Formula	Symmetry	Case	Method	Remark	Result	observed
CuSnBi	P6₃mc, no. 186	-	LAK	doubtful: it relaxed to a cell whose proportions differ from the given one's by over 8%	volume 29.2 Å³/atom	-
gray As	-	-3% strain along [112̄0], no Poisson relaxation	r2SCAN+rVV10	-	theoretical band gap 0.00 eV	unstrained As (amorphous): band gap 1.18 eV (300 K)
TiVGe	P4/nmm	-	r2SCAN	-	theoretical band gap 0.00 eV	-
Ag7Cu	Fmmm	-	r2SCAN	-	lowest optical phonon at the zone centre (negative if imaginary) 60.07 cm⁻¹	-
RbCdP	P4/nmm	-	PET-OMat-S+D3(BJ) (machine-learned potential)	-	volume 26.8 Å³/atom	-
ScTeSe	Cm	-	PET-MAD-S 1.6 (machine-learned potential)	-	lowest optical phonon at the zone centre (negative if imaginary) 66.03 cm⁻¹	-
K2HgTe	Fm-3m	-	PBEsol	without LO-TO splitting	top optical phonon 118 cm-1	-
SiGe3	R3m	-	PBEsol	-	volume 22.0 Å³/atom	-